wurtzite aluminum nitride (#186), zirconium atom occupying an aluminum lattice site by HSE06 hybrid DFT (remark: this method missed its lab check on levels) → zero-phonon energy for hole capture at a centre of charge 0 4.57 eV, lattice reorganization energy λ (h⁺ capture, initial q = 0) 0.78 eV, mean phonon energy Eph for capture of a hole by the 0 charge state 80 meV, lower bound on the electron–phonon coupling strength (Huang–Rhys S) for hole capture at defect charge 0 9.8, classical energy barrier for hole capture by multiphonon emission at charge 0 4.57 eV, free-to-bound emission peak (radiative hole capture, initial q = 0) 3.79 eV
alpha-quartz GeO2 (P3121), Mo on Ge's site by r2SCAN with HSE06 band edges → zero-phonon energy for hole capture at a centre of charge +1 2.87 eV, lattice reorganization energy λ (h⁺ capture, initial q = +1) 1.13 eV, mean phonon energy Eph for capture of a hole by the +1 charge state 91 meV, lower bound on the electron–phonon coupling strength (Huang–Rhys S) for hole capture at defect charge +1 12.5, classical energy barrier for hole capture by multiphonon emission at charge +1 0.67 eV, FWHM at 300 K of the luminescence from hole capture by a centre of charge +1 0.78 eV
rhombohedral BaTiO3 (R3m), La on Ti's site by DD-RSH-CAM (remark: a lower state may be missing; this method missed its lab check on levels) → zero-phonon line for electron capture in charge state 0 4.00 eV, Franck-Condon shift dFC for capture of an electron by a center of charge 0 1.34 eV, average phonon energy for electron capture in charge state 0 53 meV, lower-bound Huang-Rhys factor for capture of an electron by the defect with charge 0 25.5, classical electron capture barrier for charge state 0 1.31 eV, photoluminescence peak energy for radiative recombination of a conduction-band electron with the defect in charge state 0 2.65 eV
2H-tungsten diselenide, ruthenium interstitial by DD-RSH-CAM (remark: a lower state may be missing; this method missed its lab check on levels) → zero-phonon line for electron capture in charge state +1 0.78 eV, Franck-Condon shift dFC for capture of an electron by a center of charge +1 0.11 eV, average phonon energy for electron capture in charge state +1 24 meV, lower-bound Huang-Rhys factor for capture of an electron by the defect with charge +1 4.7, classical electron capture barrier for charge state +1 1.00 eV, photoluminescence peak energy for radiative recombination of a conduction-band electron with the defect in charge state +1 0.67 eV
α-niobium dioxide (#88), bromine atom occupying an oxygen lattice site, occupying 16f with 3 Nb neighbours at an average 2.04 Å by DD-RSH-CAM (remark: a lower state may be missing; this method missed its lab check on levels) → zero-phonon energy for hole capture at a centre of charge 0 1.04 eV, lattice reorganization energy λ (h⁺ capture, initial q = 0) 0.42 eV, mean phonon energy Eph for capture of a hole by the 0 charge state 70 meV, lower bound on the electron–phonon coupling strength (Huang–Rhys S) for hole capture at defect charge 0 6.0, classical energy barrier for hole capture by multiphonon emission at charge 0 0.23 eV, free-to-bound emission peak (radiative hole capture, initial q = 0) 0.62 eV
α-silicon nitride, strontium atom occupying a silicon lattice site, 6c site, 4-fold coordinated by nitrogen, average site–N distance 1.74 Å by r2SCAN with HSE06 band edges + a polaron self-interaction correction (remark: a charge may not be stable) → zero-phonon line for electron capture in charge state -1 2.96 eV, Franck-Condon shift dFC for capture of an electron by a center of charge -1 0.88 eV, average phonon energy for electron capture in charge state -1 91 meV, lower-bound Huang-Rhys factor for capture of an electron by the defect with charge -1 9.7, classical electron capture barrier for charge state -1 1.23 eV, free-to-bound emission linewidth at 300 K (electron capture in charge state -1) 0.69 eV
zinc-blende Ge0.5Si0.5, nickel atom occupying a silicon lattice site by DD-RSH-CAM (remark: this method missed its lab check on levels) → zero-phonon line for electron capture in charge state 0 0.62 eV, Franck-Condon shift dFC for capture of an electron by a center of charge 0 0.22 eV, average phonon energy for electron capture in charge state 0 23 meV, lower-bound Huang-Rhys factor for capture of an electron by the defect with charge 0 9.3, classical electron capture barrier for charge state 0 0.19 eV, photoluminescence peak energy for radiative recombination of a conduction-band electron with the defect in charge state 0 0.41 eV
YAG (yttrium aluminum garnet), carbon atom occupying an yttrium lattice site by r2SCAN with HSE06 band edges (remark: this method missed its lab check on levels) → zero-phonon energy for hole capture at a centre of charge 0 3.35 eV, lattice reorganization energy λ (h⁺ capture, initial q = 0) 2.13 eV, mean phonon energy Eph for capture of a hole by the 0 charge state 80 meV, lower bound on the electron–phonon coupling strength (Huang–Rhys S) for hole capture at defect charge 0 26.7, classical energy barrier for hole capture by multiphonon emission at charge 0 0.17 eV, FWHM at 300 K of the luminescence from hole capture by a centre of charge 0 1.02 eV
α-aluminum trifluoride (#167), tungsten atom occupying an aluminum lattice site by HSE06 hybrid DFT → zero-phonon energy for hole capture at a centre of charge 0 5.57 eV, lattice reorganization energy λ (h⁺ capture, initial q = 0) 1.37 eV, mean phonon energy Eph for capture of a hole by the 0 charge state 84 meV, lower bound on the electron–phonon coupling strength (Huang–Rhys S) for hole capture at defect charge 0 16.4, classical energy barrier for hole capture by multiphonon emission at charge 0 3.21 eV, free-to-bound emission peak (radiative hole capture, initial q = 0) 4.20 eV
rutile magnesium fluoride (#136), hafnium atom occupying a magnesium lattice site by r2SCAN with HSE06 band edges (remark: an unsure finite-size correction) → zero-phonon energy for hole capture at a centre of charge +1 6.06 eV, lattice reorganization energy λ (h⁺ capture, initial q = +1) 1.84 eV, mean phonon energy Eph for capture of a hole by the +1 charge state 62 meV, lower bound on the electron–phonon coupling strength (Huang–Rhys S) for hole capture at defect charge +1 29.9, classical energy barrier for hole capture by multiphonon emission at charge +1 2.42 eV, FWHM at 300 K of the luminescence from hole capture by a centre of charge +1 0.87 eV
corundum-type gallia, nickel atom occupying a gallium lattice site by HSE06 hybrid DFT (remark: this method missed its lab check on levels) → zero-phonon line for electron capture in charge state 0 2.87 eV, Franck-Condon shift dFC for capture of an electron by a center of charge 0 1.21 eV, average phonon energy for electron capture in charge state 0 74 meV, lower-bound Huang-Rhys factor for capture of an electron by the defect with charge 0 16.3, classical electron capture barrier for charge state 0 0.57 eV, photoluminescence peak energy for radiative recombination of a conduction-band electron with the defect in charge state 0 1.66 eV
ScAl7N8 (Cm), Ti on Al's site, an ordered alloy, on the 2a site with 4 N neighbours at a mean 1.91 Å by DD-RSH-CAM (remark: this method missed its lab check on levels) → zero-phonon energy for hole capture at a centre of charge 0 3.78 eV, lattice reorganization energy λ (h⁺ capture, initial q = 0) 0.94 eV, mean phonon energy Eph for capture of a hole by the 0 charge state 83 meV, lower bound on the electron–phonon coupling strength (Huang–Rhys S) for hole capture at defect charge 0 11.4, classical energy barrier for hole capture by multiphonon emission at charge 0 2.13 eV, free-to-bound emission peak (radiative hole capture, initial q = 0) 2.83 eV
c-boron arsenide, oxygen atom occupying an arsenic lattice site by HSE06 hybrid DFT (remark: this method missed its lab check on levels) → zero-phonon energy for hole capture at a centre of charge -1 1.14 eV, lattice reorganization energy λ (h⁺ capture, initial q = -1) 0.18 eV, mean phonon energy Eph for capture of a hole by the -1 charge state 54 meV, lower bound on the electron–phonon coupling strength (Huang–Rhys S) for hole capture at defect charge -1 3.3, classical energy barrier for hole capture by multiphonon emission at charge -1 1.32 eV, free-to-bound emission peak (radiative hole capture, initial q = -1) 0.96 eV
arsenic(III) selenide (As2Se3) (#12), zinc interstitial by r2SCAN+rVV10 with HSE06 band edges (remark: a lower state may be missing; this method missed its lab check on levels) → zero-phonon energy for hole capture at a centre of charge +1 0.62 eV, lattice reorganization energy λ (h⁺ capture, initial q = +1) 0.54 eV
zinc-blende silicon carbide, vanadium atom occupying a silicon lattice site by r2SCAN with HSE06 band edges + a polaron self-interaction correction (remark: this method missed its lab check on levels) → zero-phonon energy for hole capture at a centre of charge 0 1.40 eV, lattice reorganization energy λ (h⁺ capture, initial q = 0) 0.27 eV, mean phonon energy Eph for capture of a hole by the 0 charge state 90 meV, lower bound on the electron–phonon coupling strength (Huang–Rhys S) for hole capture at defect charge 0 3.0, classical energy barrier for hole capture by multiphonon emission at charge 0 1.19 eV, FWHM at 300 K of the luminescence from hole capture by a centre of charge 0 0.38 eV
ordered Ge0.25Si0.75 (#115), tantalum atom occupying a silicon lattice site, ordered alloy, 2g site coordinated by 2 Si and 2 Ge, mean distance 2.38 Å by HSE06 hybrid DFT (remark: this method missed its lab check on levels) → zero-phonon line for electron capture in charge state +1 0.56 eV, Franck-Condon shift dFC for capture of an electron by a center of charge +1 0.43 eV, average phonon energy for electron capture in charge state +1 11 meV, lower-bound Huang-Rhys factor for capture of an electron by the defect with charge +1 38.2, classical electron capture barrier for charge state +1 0.01 eV